Calculated properties

When BeSiSb<sub>2</sub> (I-42d) is calculated with GLLB-SC, the electron effective mass is 0.32 m_e. When Fr<sub>2</sub>Na<sub>3</sub>Cl<sub>5</sub> (C2/m) is calculated with PBEsol, the electron effective mass is 0.36 m_e. We ran PBEsol on Ca<sub>3</sub>Al<sub>2</sub>O<sub>6</sub> (I4/mmm) and found that its electron effective mass is 0.56 m_e. When As<sub>4</sub>O<sub>2</sub>SeS<sub>3</sub> (P1) is calculated with rMGGAC, the electron effective mass is 0.37 m_e. We ran N12 on monoclinic InSeO₃F (#11) and found that its electron effective mass is 0.58 m_e. We ran SCAN on Na<sub>2</sub>BaSiSe<sub>4</sub> (I-42m) and found that its electron effective mass is 0.44 m_e. We ran LAK on Mg2CdHgSe4 (I-42m) and found that its electron effective mass is 0.17 m_e. When Li<sub>2</sub>ThGeSe<sub>2</sub>S<sub>2</sub> (P2/m) is calculated with revTPSS, the electron effective mass is 0.63 m_e. We ran SCAN on Mg<sub>2</sub>CdZnTe<sub>4</sub> (P-4m2) and found that its electron effective mass is 0.15 m_e. We ran PBEsol on ordered Ca<sub>0.5</sub>Sr<sub>2.5</sub>As<sub>2</sub> (P-3m1) and found that its electron effective mass is 0.42 m_e. Experiment gives SrO (Fm-3m) at ambient pressure an electron mass of 0.77 m_e (polaron, Hall mobility). We ran LDA (VWN) on rock-salt SrO (Fm-3m) (at 16 GPa) and found that its electron effective mass is 0.47 m_e. We ran LDA on Ag2AlBSe4 (I-4) and found that its electron effective mass is 0.13 m_e. We ran HSE06 on Sn2GeSi (I212121) (remark: doubtful: the gap is so narrow that the bands may be inverted) and found that its electron effective mass is 0.02 m_e. When ordered MgS<sub>0.4</sub>Te<sub>0.6</sub> (I-4m2) is calculated with r2SCAN, the electron effective mass is 0.24 m_e. When Bi<sub>2</sub>SnSe<sub>5</sub> (P1) is calculated with optB88-vdW, the electron effective mass is 0.51 m_e. We ran GAM on Cs<sub>2</sub>Pb<sub>2</sub>O<sub>3</sub> (R-3m) and found that its electron effective mass is 0.28 m_e. When Mg4SnSiO8 (F-43m) is calculated with SOGGA11, the electron effective mass is 0.37 m_e. When SbPO<sub>4</sub> (Cmcm) is calculated with OFR2, the electron effective mass is 0.68 m_e. When BaBiSbO<sub>6</sub> (P312) is calculated with PBEsol, the electron effective mass is 0.48 m_e. When TiMnRhGe (F-43m) is calculated with LAK, the electron effective mass is 3.28 m_e. When NaAgTe (P63/mmc) is calculated with WC (remark: doubtful: the gap is so narrow that the bands may be inverted), the electron effective mass is 0.03 m_e. We ran PBEsol on Ag2TaNb5O16 (P1) and found that its electron effective mass is 1.58 m_e. We ran BEEF-vdW on Pb<sub>2</sub>CdSnS<sub>4</sub> (R-3m) and found that its electron effective mass is 0.19 m_e. We ran HISS on BaSb<sub>2</sub>O<sub>6</sub> (Pbam) and found that its electron effective mass is 0.32 m_e.